Within PBEsol, Hf3Pb2B4 (space group P-6m2) is found to have a shear modulus of elasticity of 68 GPa and a Young's modulus E of 166 GPa.
Ga4NbO8 (space group C2/m) was studied in r2SCAN, where its shear modulus of elasticity equals 74 GPa and its Young's modulus E equals 192 GPa.
Within r2SCAN+rVV10, SrY3O5 (space group Cmcm) is found to have a shear modulus of elasticity of 62 GPa and a Young's modulus E of 161 GPa.
Within r2SCAN, Li4Ca2MgSi2N6 (space group C2/m) is found to have a shear modulus of elasticity of 90 GPa and a Young's modulus E of 212 GPa.
MgV2O5 (space group Cmcm) was studied in r2SCAN+U, where its shear modulus of elasticity equals 42 GPa and its Young's modulus E equals 111 GPa.
Within PBEsol, WPt (space group P4/mmm) is found to have a shear modulus of elasticity of 165 GPa and a Young's modulus E of 423 GPa.
Fe2Ga5Si (space group Pnnm) was studied in r2SCAN, where its shear modulus of elasticity equals 71 GPa and its Young's modulus E equals 179 GPa.
Nb2C (space group Pbcn) was studied in r2SCAN, where its shear modulus of elasticity equals 118 GPa and its Young's modulus E equals 306 GPa.
Within r2SCAN+U, Ag2MoO4 (space group Fd-3m) is found to have a shear modulus of elasticity of 11 GPa and a Young's modulus E of 32 GPa.
TiGe (space group Pnma) was studied in PBEsol, where its shear modulus of elasticity equals 81 GPa and its Young's modulus E equals 203 GPa.
Nb2N3 (space group Pnma) was studied in r2SCAN, where its shear modulus of elasticity equals 151 GPa and its Young's modulus E equals 392 GPa.
Ti10NbV17S48 (space group C2/m) was studied in r2SCAN, where its shear modulus of elasticity equals 37 GPa and its Young's modulus E equals 91 GPa.
Within r2SCAN, NaZr2N3 (space group P-3m1) is found to have a shear modulus of elasticity of 89 GPa and a Young's modulus E of 220 GPa.
NaTa11B4Bi2 (space group I-4m2) was studied in r2SCAN, where its shear modulus of elasticity equals 57 GPa and its Young's modulus E equals 148 GPa.
Within r2SCAN+U, Mg24Zn4CrV3O32 (space group I4/mmm) is found to have a shear modulus of elasticity of 114 GPa and a Young's modulus E of 279 GPa.
Within r2SCAN, SrIrO3 (space group Pnma) is found to have a shear modulus of elasticity of 33 GPa and a Young's modulus E of 87 GPa.
Na6HgTe3 (space group I4/mmm) was studied in r2SCAN+rVV10, where its shear modulus of elasticity equals 14 GPa and its Young's modulus E equals 35 GPa.
Within r2SCAN+rVV10, BeSiSb2 (space group I-42d) is found to have a shear modulus of elasticity of 45 GPa and a Young's modulus E of 109 GPa.
Within r2SCAN, PdIrO4 (space group P2/m) is found to have a shear modulus of elasticity of 94 GPa and a Young's modulus E of 244 GPa.
HgZr4N3 (space group P6_3/mmc) was studied in r2SCAN, where its shear modulus of elasticity equals 97 GPa and its Young's modulus E equals 248 GPa.
ScMo(PO4)3 (space group R-3) was studied in r2SCAN, where its shear modulus of elasticity equals 39 GPa and its Young's modulus E equals 95 GPa.
Within r2SCAN, Tm2Rh3Ge5 (space group C2/c) is found to have a shear modulus of elasticity of 25 GPa and a Young's modulus E of 72 GPa.
Within r2SCAN+rVV10, Ba2PdGeSi2 (space group Pmm2) is found to have a shear modulus of elasticity of 36 GPa and a Young's modulus E of 91 GPa.
PrRhS3 (space group R-3) was studied in r2SCAN, where its shear modulus of elasticity equals 22 GPa and its Young's modulus E equals 62 GPa.